Relaxed structures from a DFT study of the etch step (*Ge)(*GeF)GeF2 + H(g) → (*Ge)GeHF2 + *GeF• (H• breaking the Ge-Ge chain bond; once the site has reacted with 1 F2) on Ge(110), with one F on each top Ge atom

They can include metastable forms and reference structures, such as a clean host or a free molecule. Learned potentials proposed many of the starting structures, and made any amorphous part.

A slab (F14Ge60H13, net moment 1 μB), relaxed in r2SCAN+rVV10 with the first 24 atoms held:
87
Lattice="11.9997 0 0 0 11.3135 0 0 0 25" pbc="T T F"
H 2 0.518 6
H 6 0.518 6
H 10 0.518 6
H 0 3.724 6
H 4 3.724 6
H 8 3.724 6
H 2 6.175 6
H 6 6.175 6
H 10 6.175 6
H 0 9.381 6
H 4 9.381 6
H 8 9.381 6
Ge 2 1.414 7.253
Ge 6 1.414 7.253
Ge 10 1.414 7.253
Ge 0 2.828 7.253
Ge 4 2.828 7.253
Ge 8 2.828 7.253
Ge 2 7.071 7.253
Ge 6 7.071 7.253
Ge 10 7.071 7.253
Ge 0 8.485 7.253
Ge 4 8.485 7.253
Ge 8 8.485 7.253
Ge 2.009 0.003 9.238
Ge 9.993 0.001 9.224
Ge 0.005 4.232 9.233
Ge 4.006 4.236 9.233
Ge 7.995 4.244 9.225
Ge 2.003 5.649 9.229
Ge 10.006 5.646 9.222
Ge 5.997 5.657 9.231
Ge 0.002 9.921 9.212
Ge 4.001 9.901 9.245
Ge 7.995 9.909 9.228
Ge 5.995 0.011 9.273
Ge 9.983 1.403 11.219
Ge 3.995 2.826 11.233
Ge 8.001 2.839 11.218
Ge 11.998 2.791 11.209
Ge 1.986 7.09 11.198
Ge 5.995 7.092 11.204
Ge 10.015 7.091 11.182
Ge 0.006 8.512 11.189
Ge 3.991 8.493 11.247
Ge 8.007 8.478 11.199
Ge 2.01 1.395 11.253
Ge 6.005 1.423 11.307
Ge 3.986 4.346 13.136
Ge 10.019 5.663 13.148
Ge 11.979 4.224 13.171
Ge 7.997 4.297 13.163
Ge 1.939 5.674 13.176
Ge 6.01 5.719 13.211
Ge 8.028 9.817 13.233
Ge 0.009 9.924 13.182
Ge 9.993 11.287 13.201
Ge 4.01 9.824 13.311
Ge 6.037 11.244 13.293
Ge 2.044 11.296 13.265
Ge 7.963 2.819 15.096
Ge 11.97 8.494 15.14
Ge 9.974 1.438 15.153
Ge 11.973 2.816 15.165
Ge 3.734 3.148 15.238
Ge 10.041 7.028 15.151
Ge 1.905 7.061 15.187
Ge 8.056 8.384 15.248
Ge 1.97 1.428 15.262
Ge 6.009 7.046 15.287
Ge 3.946 8.346 15.326
Ge 5.968 0.344 15.724
F 5.399 2.679 15.697
F 6.033 9.893 15.979
F 4.266 0.43 16.108
F 8.042 3.815 16.514
F 3.493 4.34 16.453
F 6.034 5.845 16.539
F 10.106 5.931 16.492
F 11.944 9.57 16.501
F 9.917 0.469 16.59
F 11.967 3.812 16.579
F 1.591 6.11 16.6
F 8.454 9.406 16.601
F 1.749 0.51 16.705
F 3.621 9.197 16.8
H 6.804 0.842 16.887

A slab (F14Ge60H13, net moment 1 μB), relaxed in r2SCAN+rVV10 with the first 24 atoms held:
87
Lattice="11.9997 0 0 0 11.3135 0 0 0 25" pbc="T T F"
H 2 0.518 6
H 6 0.518 6
H 10 0.518 6
H 0 3.724 6
H 4 3.724 6
H 8 3.724 6
H 2 6.175 6
H 6 6.175 6
H 10 6.175 6
H 0 9.381 6
H 4 9.381 6
H 8 9.381 6
Ge 2 1.414 7.253
Ge 6 1.414 7.253
Ge 10 1.414 7.253
Ge 0 2.828 7.253
Ge 4 2.828 7.253
Ge 8 2.828 7.253
Ge 2 7.071 7.253
Ge 6 7.071 7.253
Ge 10 7.071 7.253
Ge 0 8.485 7.253
Ge 4 8.485 7.253
Ge 8 8.485 7.253
Ge 2.006 0.008 9.239
Ge 9.987 0.009 9.228
Ge 0.001 4.225 9.231
Ge 4.011 4.23 9.242
Ge 7.999 4.233 9.241
Ge 2 5.637 9.207
Ge 6.002 5.649 9.223
Ge 10.009 5.644 9.239
Ge 4.002 9.913 9.232
Ge 7.997 9.91 9.226
Ge 11.989 9.929 9.21
Ge 5.997 0.019 9.275
Ge 1.968 7.119 11.128
Ge 2.022 1.413 11.247
Ge 9.984 1.396 11.238
Ge 7.997 2.828 11.249
Ge 11.994 2.791 11.212
Ge 5.998 7.095 11.181
Ge 10.023 7.06 11.232
Ge 3.988 8.485 11.209
Ge 8.026 8.453 11.178
Ge 11.986 8.528 11.189
Ge 6.002 1.408 11.326
Ge 4.005 2.845 11.268
Ge 3.942 4.427 13.143
Ge 1.9 5.715 13.081
Ge 11.972 4.228 13.167
Ge 7.962 4.279 13.205
Ge 9.998 5.647 13.241
Ge 6.007 5.743 13.192
Ge 8.056 9.769 13.211
Ge 0.045 9.939 13.189
Ge 2.069 11.306 13.246
Ge 9.987 11.282 13.229
Ge 4.015 9.796 13.273
Ge 6.053 11.161 13.256
F 5.498 2.455 14.894
Ge 1.965 7.021 15.109
Ge 0.049 8.507 15.145
Ge 1.98 1.438 15.241
Ge 9.926 1.466 15.177
Ge 11.966 2.811 15.154
Ge 3.811 3.086 15.172
Ge 10.127 7.068 15.247
Ge 6.063 7.062 15.272
Ge 3.973 8.337 15.293
Ge 8.113 8.389 15.261
Ge 8.13 3.184 15.407
Ge 6.02 0.306 15.652
F 5.983 9.895 16.066
F 9.064 4.472 16.157
F 4.426 0.63 16.274
F 1.936 5.777 16.332
F 6.179 5.788 16.462
F 0.055 9.58 16.506
F 9.971 0.492 16.613
H 7.038 0.907 16.606
F 11.959 3.818 16.564
F 8.446 9.505 16.556
F 1.833 0.512 16.686
F 4.105 3.855 16.674
F 3.542 9.257 16.699
F 10.48 6.401 16.807

A slab (F14Ge60H13, net moment 1 μB), relaxed in r2SCAN+rVV10 with the first 24 atoms held:
87
Lattice="11.9997 0 0 0 11.3135 0 0 0 25" pbc="T T F"
H 2 0.518 6
H 6 0.518 6
H 10 0.518 6
H 0 3.724 6
H 4 3.724 6
H 8 3.724 6
H 2 6.175 6
H 6 6.175 6
H 10 6.175 6
H 0 9.381 6
H 4 9.381 6
H 8 9.381 6
Ge 2 1.414 7.253
Ge 6 1.414 7.253
Ge 10 1.414 7.253
Ge 0 2.828 7.253
Ge 4 2.828 7.253
Ge 8 2.828 7.253
Ge 2 7.071 7.253
Ge 6 7.071 7.253
Ge 10 7.071 7.253
Ge 0 8.485 7.253
Ge 4 8.485 7.253
Ge 8 8.485 7.253
Ge 2.01 0.001 9.231
Ge 9.992 0.003 9.226
Ge 4.007 4.241 9.228
Ge 7.993 4.236 9.23
Ge 11.997 4.233 9.234
Ge 1.996 5.645 9.227
Ge 6.005 5.655 9.229
Ge 9.996 5.65 9.227
Ge 0 9.923 9.21
Ge 4.005 9.904 9.232
Ge 7.997 9.907 9.238
Ge 6 0.014 9.282
Ge 2.01 1.399 11.238
Ge 9.975 1.404 11.223
Ge 3.998 2.827 11.222
Ge 7.997 2.843 11.234
Ge 11.994 2.788 11.208
Ge 1.976 7.086 11.194
Ge 6.016 7.091 11.2
Ge 10.008 7.094 11.193
Ge 3.994 8.463 11.199
Ge 8.006 8.506 11.239
Ge 11.997 8.511 11.183
Ge 6.001 1.42 11.328
Ge 4.016 4.376 13.099
Ge 0.001 4.208 13.18
Ge 8.023 4.284 13.196
Ge 1.951 5.671 13.176
Ge 6.047 5.729 13.213
Ge 10.042 5.657 13.157
Ge 4.01 9.797 13.233
Ge 11.985 9.919 13.175
Ge 2.039 11.258 13.218
Ge 9.986 11.31 13.221
Ge 8.01 9.848 13.297
Ge 5.99 11.262 13.345
Ge 7.944 2.777 15.142
Ge 11.976 8.499 15.14
Ge 2.011 1.412 15.186
Ge 9.984 1.431 15.204
Ge -0.001 2.791 15.179
Ge 3.746 3.154 15.162
Ge 10.052 7.02 15.163
Ge 1.906 7.064 15.181
Ge 3.94 8.353 15.245
Ge 6.007 7.057 15.291
Ge 8.067 8.381 15.303
F 5.377 2.657 15.705
Ge 5.745 0.304 15.79
F 6.096 9.896 16.041
F 3.416 4.289 16.409
F 7.991 3.822 16.519
F 5.948 5.848 16.536
F 10.152 5.9 16.485
F 0.037 9.59 16.488
F 10.067 0.389 16.582
H 4.47 0.478 16.591
F 0.093 3.794 16.586
F 1.638 6.168 16.638
F 3.608 9.406 16.596
F 2.1 0.5 16.659
F 7.115 0.908 16.676
F 8.488 9.3 16.712

A slab (F14Ge60H13, net moment 1 μB), relaxed in r2SCAN+rVV10 with the first 24 atoms held:
87
Lattice="11.9997 0 0 0 11.3135 0 0 0 25" pbc="T T F"
H 2 0.518 6
H 6 0.518 6
H 10 0.518 6
H 0 3.724 6
H 4 3.724 6
H 8 3.724 6
H 2 6.175 6
H 6 6.175 6
H 10 6.175 6
H 0 9.381 6
H 4 9.381 6
H 8 9.381 6
Ge 2 1.414 7.253
Ge 6 1.414 7.253
Ge 10 1.414 7.253
Ge 0 2.828 7.253
Ge 4 2.828 7.253
Ge 8 2.828 7.253
Ge 2 7.071 7.253
Ge 6 7.071 7.253
Ge 10 7.071 7.253
Ge 0 8.485 7.253
Ge 4 8.485 7.253
Ge 8 8.485 7.253
Ge 2.009 0.003 9.238
Ge 9.993 0 9.224
Ge 0.006 4.233 9.232
Ge 4.006 4.237 9.232
Ge 7.995 4.245 9.224
Ge 10.006 5.647 9.222
Ge 2.003 5.65 9.232
Ge 5.997 5.657 9.231
Ge 0.002 9.92 9.212
Ge 4 9.9 9.246
Ge 7.995 9.909 9.228
Ge 5.995 0.01 9.272
Ge 9.983 1.404 11.217
Ge 3.995 2.825 11.229
Ge 8.001 2.839 11.217
Ge 11.998 2.791 11.207
Ge 1.986 7.088 11.206
Ge 5.995 7.092 11.205
Ge 10.015 7.089 11.184
Ge 0.006 8.512 11.189
Ge 3.99 8.493 11.248
Ge 8.007 8.479 11.202
Ge 2.011 1.395 11.253
Ge 6.006 1.423 11.305
Ge 3.99 4.341 13.132
Ge 11.977 4.219 13.169
Ge 7.995 4.296 13.163
Ge 1.94 5.668 13.186
Ge 6.01 5.718 13.211
Ge 10.019 5.66 13.152
Ge 8.029 9.818 13.237
Ge 0.009 9.927 13.178
Ge 9.993 11.29 13.201
Ge 4.011 9.826 13.312
Ge 6.039 11.246 13.292
Ge 2.044 11.298 13.266
Ge 7.952 2.818 15.099
Ge 11.97 8.497 15.135
Ge 9.965 1.438 15.155
Ge 11.968 2.814 15.165
Ge 3.731 3.154 15.236
Ge 10.043 7.028 15.153
Ge 1.904 7.063 15.196
Ge 1.968 1.431 15.264
Ge 6.007 7.045 15.287
Ge 3.946 8.346 15.326
Ge 8.056 8.381 15.251
Ge 5.972 0.352 15.724
F 5.385 2.707 15.741
F 6.041 9.901 15.975
F 4.266 0.435 16.091
F 3.456 4.38 16.413
F 8.044 3.822 16.511
F 6.029 5.845 16.541
F 10.11 5.938 16.499
F 11.943 9.578 16.492
F 9.906 0.462 16.588
F 11.976 3.826 16.568
F 1.579 6.152 16.632
F 8.45 9.389 16.615
F 1.754 0.515 16.709
F 3.628 9.202 16.798
H 6.794 0.85 16.898

A slab (F14Ge60H13, net moment 1 μB), relaxed in r2SCAN+rVV10 with the first 24 atoms held:
87
Lattice="11.9997 0 0 0 11.3135 0 0 0 25" pbc="T T F"
H 2 0.518 6
H 6 0.518 6
H 10 0.518 6
H 0 3.724 6
H 4 3.724 6
H 8 3.724 6
H 2 6.175 6
H 6 6.175 6
H 10 6.175 6
H 0 9.381 6
H 4 9.381 6
H 8 9.381 6
Ge 2 1.414 7.253
Ge 6 1.414 7.253
Ge 10 1.414 7.253
Ge 0 2.828 7.253
Ge 4 2.828 7.253
Ge 8 2.828 7.253
Ge 2 7.071 7.253
Ge 6 7.071 7.253
Ge 10 7.071 7.253
Ge 0 8.485 7.253
Ge 4 8.485 7.253
Ge 8 8.485 7.253
Ge 2.009 0.005 9.236
Ge 9.987 0.016 9.237
Ge 0.003 4.224 9.226
Ge 4.004 4.228 9.242
Ge 1.996 5.64 9.209
Ge 6.003 5.641 9.228
Ge 10.005 5.632 9.213
Ge 4.008 9.913 9.23
Ge 7.995 9.919 9.215
Ge 11.991 9.932 9.22
Ge 5.998 0.027 9.273
Ge 7.997 4.219 9.266
Ge 1.969 7.125 11.131
Ge 0.002 2.791 11.205
Ge 6.009 7.082 11.192
Ge 10.029 7.074 11.167
Ge 3.998 8.474 11.2
Ge 8.026 8.455 11.152
Ge 11.986 8.538 11.211
Ge 2.014 1.396 11.25
Ge 5.995 1.412 11.325
Ge 9.991 1.4 11.26
Ge 3.997 2.842 11.265
Ge 7.994 2.826 11.309
Ge 3.945 4.427 13.135
Ge 9.988 5.639 13.125
Ge 1.909 5.719 13.081
Ge 11.986 4.235 13.152
Ge 6.004 5.748 13.225
Ge 8.033 9.811 13.153
Ge 6.019 11.173 13.243
Ge 7.959 4.275 13.314
Ge 4.002 9.792 13.251
Ge 0.008 9.889 13.275
Ge 2.043 11.275 13.252
Ge 9.977 11.294 13.264
F 5.605 2.468 14.683
Ge 0.045 2.79 15.118
Ge 3.945 3.047 15.13
Ge 1.992 6.989 15.134
Ge 10.036 7.021 15.121
Ge 2.077 1.444 15.216
Ge 9.972 1.501 15.233
Ge 0.024 8.401 15.246
Ge 8.092 8.436 15.17
Ge 6.051 7.117 15.281
Ge 3.959 8.378 15.287
Ge 6.148 0.343 15.628
Ge 8.507 3.492 15.635
F 5.973 9.949 16.078
F 2.023 5.732 16.345
F 4.663 0.856 16.386
H 7.323 0.821 16.452
F 11.968 3.825 16.519
F 6.247 5.928 16.539
F 9.927 5.916 16.484
F 8.496 9.547 16.454
F 4.264 3.844 16.607
F 3.505 9.358 16.645
F 11.997 9.443 16.629
F 1.937 0.498 16.653
F 10.082 0.526 16.666
F 7.174 3.132 16.691
